Calculated properties

| crystal | symmetry | case | method | maximum local spin moment [μ_B] | E_strained − E_unstrained [meV per atom] | uniaxial stress σ (positive in tension) [GPa] |
|---|---|---|---|---|---|---|
| ZnMnCd2Te4 | Cm, no. 8 | +3% uniaxial strain along [100] | DFT (PBE) | 4.122 | 4.557 | 1.420 |